DFT results

We ran r2SCAN meta-GGA on Hf on Be's site in wurtzite BeO (P63mc) (charge +2) (remark: rough, as an atom is too loosely held to be harmonic) and found that its stretching force constant between hafnium and each of its 3 nearest oxygen atoms is 24.7 eV/Å² and its k_stretch(Hf–O) for the 4th nearest O is 19.2 eV/Å².